Simulation summary

- Ag2I6Ir in R-3: LDA (remark: without LO-TO splitting) highest Γ-point phonon frequency 184 cm^-1
- HgAsP in I2$_{1}$2$_{1}$2$_{1}$, no. 24: mBEEF volume 24 A^3/atom
- BaAl2ZrO6 in R32, at 3 GPa: r²SCAN volume 11 A^3/atom
- Ba3SrAu2O in C2/m: PBEsol (remark: doubtful: it relaxed to a cell whose proportions differ from the given one's by over 8%) volume 31 A^3/atom
- Ni$_{5}$AlAs in P4/mmm, no. 123: PET-OMat-S (machine-learned potential) B$_{0}$ 172 GPa
- Co$_{2}$Pt$_{5}$Ni$_{3}$ in C2/m, no. 12, (001)-plane biaxial strain: +1.6%: PBEsol maximum first-shell Pt–neighbour separation r$_{max}$ 2.682 Å, strain perpendicular to the (001) plane -1.397 %
- Li$_{3}$AsSe$_{4}$ in P$\bar{4}$3m, no. 215: MS2 (remark: doubtful: it includes the strain energy of another functional's geometry) enthalpy of formation -0.7 eV per atom
- In2GaAlP4 in R3m, +0.8% biaxial strain in the (0001) plane: LDA hole eff. mass (directional harmonic avg.) 0.193 m₀
- CoC$_{4}$N$_{2}$H$_{4}$Br$_{2}$ in Cmmm, no. 65: SOGGA11 (remark: doubtful: it includes the strain energy of another functional's geometry) enthalpy of formation 0.0 eV per atom
- zircon ScVO$_{4}$, (001)-plane biaxial strain: +2%: PBEsol strain energy E$_{s}$ 7.232 meV/atom, half-trace of the in-plane stress tensor (compression negative) 4.944 GPa
- MgMnRu$_{4}$Ga$_{2}$ in P4/mmm, no. 123, at a pressure of 7.5 GPa: PBEsol net magnetic moment μ 0.3 Bohr magnetons per atom
- Rb$_{2}$Na$_{3}$Br$_{5}$ in C2/m, no. 12: LDA (remark: doubtful: it includes the strain energy of another functional's geometry) enthalpy of formation -1.9 eV per atom